Computed values

Crystal, Symmetry, System, Theory, Remark, Result
monoclinic ZrO2, P21/c, "C on O's site next to C on O's site, charge +4, at a 3-fold site of O, C1 symmetry, local vibrational mode: the 2nd highest of 3", DFT-r2SCAN, "its lab check passed, but had no case like this", harmonic wavenumber 1056 cm-1; harmonic wavenumber (¹³C in place of ¹²C at both of the defect's C) 1026 cm-1
diamond cubic Si, Fd-3m, "interstitial C next to interstitial F, charge 0, Cs symmetry, local vibrational mode: the 3rd highest of 3, mainly a stretch of Si-F", RPBE at r²SCAN's lattice, -, "harmonic wavenumber (64-site cell, one k-point) 663 cm-1"